Simulation summary

Sr4PtTi3O12 in P4/m | DFT-r2SCAN | rms displacement at 298 K (Sr, c) 0.083 Å | rms displacement at 298 K (Sr, perpendicular to c) 0.083 Å | rms displacement at 298 K (Pt, c) 0.045 Å | rms displacement at 298 K (Pt, perpendicular to c) 0.045 Å | rms displacement at 298 K (Ti, c) 0.071 Å | rms displacement at 298 K (Ti, perpendicular to c) 0.063 Å
K3NdAs2S8 in C2/c | r2SCAN+rVV10 | rms displacement at 298 K (K, a) 0.179 Å | rms displacement at 298 K (K, b) 0.302 Å | rms displacement at 298 K (K, c) 0.153 Å | rms displacement at 298 K (Nd, a) 0.118 Å | rms displacement at 298 K (Nd, b) 0.122 Å | rms displacement at 298 K (Nd, c) 0.121 Å
Ba2P2S6 in #14 | r2SCAN+rVV10 | rms displacement at 298 K (S, a) 0.119 Å | rms displacement at 298 K (S, b) 0.135 Å | rms displacement at 298 K (S, c) 0.113 Å
Cs2V2O6·H2O in #57 | DFT-r2SCAN | rms displacement at 298 K (Cs, a) 0.168 Å | rms displacement at 298 K (Cs, b) 0.167 Å | rms displacement at 298 K (Cs, c) 0.184 Å | rms displacement at 298 K (V, a) 0.151 Å | rms displacement at 298 K (V, b) 0.147 Å | rms displacement at 298 K (V, c) 0.114 Å
CuAlSnSe4 in #82 | r2SCAN+rVV10 | rms displacement at 298 K (Se, c) 0.109 Å | rms displacement at 298 K (Se, perpendicular to c) 0.104 Å
V3Si2O8 in #7 | r2SCAN+U | rms displacement at 298 K (V, a) 0.064 Å | rms displacement at 298 K (V, b) 0.058 Å | rms displacement at 298 K (V, c) 0.060 Å | rms displacement at 298 K (Si, a) 0.056 Å | rms displacement at 298 K (Si, b) 0.055 Å | rms displacement at 298 K (Si, c) 0.059 Å
Ba3CaRhO6 in #167 | DFT-r2SCAN | rms displacement at 298 K (Ba, c) 0.081 Å | rms displacement at 298 K (Ba, perpendicular to c) 0.080 Å | rms displacement at 298 K (Ca, c) 0.070 Å | rms displacement at 298 K (Ca, perpendicular to c) 0.079 Å | rms displacement at 298 K (Rh, c) 0.058 Å | rms displacement at 298 K (Rh, perpendicular to c) 0.062 Å
Li2Ag3PuO6 in #12 | DFT-r2SCAN | rms displacement at 298 K (Li, a) 0.120 Å | rms displacement at 298 K (Li, b) 0.119 Å | rms displacement at 298 K (Li, c) 0.153 Å | rms displacement at 298 K (Ag, a) 0.123 Å | rms displacement at 298 K (Ag, b) 0.121 Å | rms displacement at 298 K (Ag, c) 0.101 Å